Calculated properties

30 nm of Ge with 3.2×10²⁰ cm⁻³ Ga on 1×10¹⁷ cm⁻³ P, after 0.2 s at 750 °C was studied in r²SCAN solubilities by mass action, with pair-diffusion equations, where its electrically active impurity concentration at the surface equals 31.9 10¹⁹ cm⁻³.

Within r²SCAN solubility by mass action in a pair-diffusion simulation, 20-nm-thick silicon with 4×10²⁰ P atoms/cm³ on a wafer with 4×10¹⁸ B atoms/cm³ following heat treatment at 1250 °C for 0.001 s is found to have an electrically active impurity concentration at the surface of 30.5 10¹⁹ cm⁻³.